Computed values

DFT-r2SCAN run on Ta6Mo (space group I4/mmm, tetragonal) finished: states at the Fermi level per eV per atom of its element (Ta 5d) = 0.95, states at the Fermi level per eV per atom of its element (Mo 4d) = 0.91
DFT-r2SCAN run on WFe4Al3 (space group P4/mmm) finished: states at the Fermi level per eV per atom of its element (W 5d) = 0.46, states at the Fermi level per eV per atom of its element (Fe 3d) = 0.70, states at the Fermi level per eV per atom of its element (Al 3p) = 0.13
DFT-r2SCAN run on iron sulfarsenide (space group Pmn21, orthorhombic) finished: states at the Fermi level per eV per atom of its element (Fe 3d) = 0.13, states at the Fermi level per eV per atom of its element (As 4s) = 0.00, states at the Fermi level per eV per atom of its element (As 4p) = 0.044, states at the Fermi level per eV per atom of its element (S 3p) = 0.080
DFT-r2SCAN run on Ca3LaPt8 (space group R3m, rhombohedral) finished: states at the Fermi level per eV per atom of its element (Ca 3d) = 0.36, states at the Fermi level per eV per atom of its element (La 5d) = 0.95, states at the Fermi level per eV per atom of its element (La 4f) = 0.098, states at the Fermi level per eV per atom of its element (Pt 5d) = 0.62
DFT-r2SCAN run on Pd4ZnIn3 (space group P4/mmm) finished: states at the Fermi level per eV per atom of its element (Pd 4d) = 0.22, states at the Fermi level per eV per atom of its element (Zn 3d) = 0.008, states at the Fermi level per eV per atom of its element (In 5s) = 0.087, states at the Fermi level per eV per atom of its element (In 5p) = 0.32
DFT-r2SCAN run on Sc2BiSe (space group R-3m, rhombohedral) finished: states at the Fermi level per eV per atom of its element (Sc 3d) = 0.87, states at the Fermi level per eV per atom of its element (Bi 6s) = 0.006, states at the Fermi level per eV per atom of its element (Bi 6p) = 0.12, states at the Fermi level per eV per atom of its element (Se 4p) = 0.050
DFT-r2SCAN run on AgPd4Se8 (space group F-43m, cubic) finished: states at the Fermi level per eV per atom of its element (Ag 4d) = 0.055, states at the Fermi level per eV per atom of its element (Pd 4d) = 0.43, states at the Fermi level per eV per atom of its element (Se 4p) = 0.45
DFT-r2SCAN run on Sr2MgZn2 (space group P4/mbm) finished: states at the Fermi level per eV per atom of its element (Sr 4d) = 1.16, states at the Fermi level per eV per atom of its element (Zn 3d) = 0.006
DFT-r2SCAN run on LaNiIrSnP (space group P4/nmm, tetragonal) finished: states at the Fermi level per eV per atom of its element (La 5d) = 0.68, states at the Fermi level per eV per atom of its element (La 4f) = 0.085, states at the Fermi level per eV per atom of its element (Ni 3d) = 0.65, states at the Fermi level per eV per atom of its element (Ir 5d) = 0.47, states at the Fermi level per eV per atom of its element (Sn 5s) = 0.021, states at the Fermi level per eV per atom of its element (Sn 5p) = 0.29
DFT-r2SCAN run on La4In3Ga (space group Pmm2) finished: states at the Fermi level per eV per atom of its element (La 5d) = 0.70, states at the Fermi level per eV per atom of its element (La 4f) = 0.054, states at the Fermi level per eV per atom of its element (In 5s) = 0.010, states at the Fermi level per eV per atom of its element (In 5p) = 0.33, states at the Fermi level per eV per atom of its element (Ga 4s) = 0.009, states at the Fermi level per eV per atom of its element (Ga 4p) = 0.31
DFT-r2SCAN run on ordered Mg0.5Zn0.5 (space group Pmma, orthorhombic) finished: states at the Fermi level per eV per atom of its element (Zn 3d) = 0.004
r2SCAN+U run on Ba2V5O9 (space group P4/mmm, tetragonal) finished: states at the Fermi level per eV per atom of its element (Ba 5d) = 0.019, states at the Fermi level per eV per atom of its element (V 3d) = 0.23, states at the Fermi level per eV per atom of its element (O 2p) = 0.036
DFT-r2SCAN run on CoNi3Rh2 (space group C2/m) finished: states at the Fermi level per eV per atom of its element (Co 3d) = 1.18, states at the Fermi level per eV per atom of its element (Ni 3d) = 0.93, states at the Fermi level per eV per atom of its element (Rh 4d) = 0.83
DFT-r2SCAN run on Sr2Ir3Ga9 (space group C2/c, monoclinic) finished: states at the Fermi level per eV per atom of its element (Sr 4d) = 0.41, states at the Fermi level per eV per atom of its element (Ir 5d) = 0.38, states at the Fermi level per eV per atom of its element (Ga 4s) = 0.035, states at the Fermi level per eV per atom of its element (Ga 4p) = 0.24
DFT-r2SCAN run on Ni2CuGe4 (space group R-3m, rhombohedral) finished: states at the Fermi level per eV per atom of its element (Ni 3d) = 0.36, states at the Fermi level per eV per atom of its element (Cu 3d) = 0.16, states at the Fermi level per eV per atom of its element (Ge 4s) = 0.067, states at the Fermi level per eV per atom of its element (Ge 4p) = 0.29
r2SCAN+U run on ordered Sr0.75Ca0.25FeO3 (space group Amm2, orthorhombic) finished: states at the Fermi level per eV per atom of its element (Sr 4d) = 0.002, states at the Fermi level per eV per atom of its element (Ca 3d) = 0.003, states at the Fermi level per eV per atom of its element (Fe 3d) = 0.12, states at the Fermi level per eV per atom of its element (O 2p) = 0.14
DFT-r2SCAN run on YZrSi2 (space group Pmc21, orthorhombic) finished: states at the Fermi level per eV per atom of its element (Y 4d) = 0.51, states at the Fermi level per eV per atom of its element (Zr 4d) = 0.81, states at the Fermi level per eV per atom of its element (Si 3p) = 0.095
DFT-r2SCAN run on CrCo3 (space group Pmmn, orthorhombic) finished: states at the Fermi level per eV per atom of its element (Cr 3d) = 0.69, states at the Fermi level per eV per atom of its element (Co 3d) = 0.60
DFT-r2SCAN run on Sr2Ca6Pt (space group Fm-3m, cubic) finished: states at the Fermi level per eV per atom of its element (Sr 4d) = 0.69, states at the Fermi level per eV per atom of its element (Ca 3d) = 0.34, states at the Fermi level per eV per atom of its element (Pt 5d) = 0.031
DFT-r2SCAN run on La3Rh8Bi (space group R3m, rhombohedral) finished: states at the Fermi level per eV per atom of its element (La 5d) = 0.23, states at the Fermi level per eV per atom of its element (La 4f) = 0.056, states at the Fermi level per eV per atom of its element (Rh 4d) = 0.60, states at the Fermi level per eV per atom of its element (Bi 6s) = 0.025, states at the Fermi level per eV per atom of its element (Bi 6p) = 0.30
DFT-r2SCAN run on Ca3GaSn3 (space group C2/m, monoclinic) finished: states at the Fermi level per eV per atom of its element (Ca 3d) = 0.32, states at the Fermi level per eV per atom of its element (Ga 4s) = 0.12, states at the Fermi level per eV per atom of its element (Ga 4p) = 0.25, states at the Fermi level per eV per atom of its element (Sn 5s) = 0.031, states at the Fermi level per eV per atom of its element (Sn 5p) = 0.29
DFT-r2SCAN run on Sr3PtSn3 (space group C2/m, monoclinic) finished: states at the Fermi level per eV per atom of its element (Sr 4d) = 0.27, states at the Fermi level per eV per atom of its element (Pt 5d) = 0.27, states at the Fermi level per eV per atom of its element (Sn 5s) = 0.022, states at the Fermi level per eV per atom of its element (Sn 5p) = 0.34
DFT-r2SCAN run on Sc6Sb3TeSe2 (space group C2/m, monoclinic) finished: states at the Fermi level per eV per atom of its element (Sc 3d) = 0.85, states at the Fermi level per eV per atom of its element (Sb 5s) = 0.004, states at the Fermi level per eV per atom of its element (Sb 5p) = 0.083, states at the Fermi level per eV per atom of its element (Te 5s) = 0.007, states at the Fermi level per eV per atom of its element (Te 5p) = 0.079, states at the Fermi level per eV per atom of its element (Se 4p) = 0.047
DFT-r2SCAN run on Sc2CoAg (space group P4/mmm, tetragonal) finished: states at the Fermi level per eV per atom of its element (Sc 3d) = 0.59, states at the Fermi level per eV per atom of its element (Co 3d) = 0.20, states at the Fermi level per eV per atom of its element (Ag 4d) = 0.060